* monoclinic Ta₄W₄Mo₃(110) surface (space group #12), 8.9 Å slab: HSE mean density of states in a window of roughly ±0.2 eV centred on EF 0.624 states/eV per atom
* orthorhombic BeZn₂SSe₂(100) surface (space group #44), 7.6 Å slab: HSE theoretical direct band gap 3.428 eV
* tetragonal NbWO₄(110) surface (space group #109), 9.8 Å slab: HISS (remark: doubtful) electron affinity 4.73 eV
* hexagonal CsYbS₂ (space group #194), P_S, 1 of 16 replaced: GGA-PBEsol mean density of states in a window of roughly ±0.4 eV centred on EF 3.012 states/eV per atom
* SnGe2STe2 (space group P3m1), neutral S vacancy, 24-atom cell, from the pure elements: HSE (remark: doubtful: it includes the strain energy of another functional's geometry) defect formation energy 2.28 eV
* Th3P4-type La₃Se₄, I_Se, 1 of 16 replaced: r²SCAN mean density of states in a window of roughly ±0.4 eV centred on EF 0.713 states/eV per atom
* δ3-MoN, Li_Mo (site 1 of 2), 1 of 16 replaced: GGA-PBEsol (remark: doubtful: a reported test of magnetic order or of stability may not show what is said of it) substitution energy -0.42 eV
* orthorhombic MgGeN₂ (space group #33), Zn_Ge, 1 of 8 replaced: GGA-PBEsol total spin moment per cell 2 μ_B, largest on-site spin moment 0.319 μ_B
* orthorhombic TlF₃(010) surface (space group #62), 3.5 Å slab: HSE06+BSE Eb^exc of the direct-exciton ground state 2.391 eV, lowest optically allowed excitonic transition energy 2.273 eV
* beta-Mg₂Si: r²SCAN lattice parameter a 6.328 angstrom, density 2.011 g cm⁻³, average nearest-neighbor distance 2.740 angstrom, mean interatomic distance between silicon and its 8 nearest neighbouring atoms 2.740 angstrom; vs experiment: a = 6.34 Å (300 K), density = 1.99 g/cm³ (300 K)
* orthorhombic CdHg₂SeTe₂(010) surface (space group #36), 3.9 Å slab: HSE12s theoretical direct band gap 1.881 eV
* KLaSn2O6 (space group I-42m): MACE-MPA-0 (machine-learned potential) heat of formation -2.24 eV atom⁻¹
* cubic LuPo (space group #225), Zr_Lu, 1 of 16 replaced: vdW-DF2 (remark: doubtful: it includes the strain energy of another functional's geometry) substitution energy 1.08 eV
* tetragonal Sc₄Ir₃Ni (space group #139), Ru_Ir (site 1 of 2), 1 of 12 replaced: HSE substitution energy 0.78 eV
* Na2TlSbI6 (space group R3), neutral I vacancy (site 2 of 2), 30-atom cell, from the pure elements: optPBE-vdW (remark: doubtful: it includes the strain energy of another functional's geometry) defect formation energy 2.21 eV
* LaPtAlSi2 (space group I4mm): GGA-PBEsol (remark: without LO-TO splitting) highest phonon wavenumber at q = 0 (without LO–TO splitting) 377 1/cm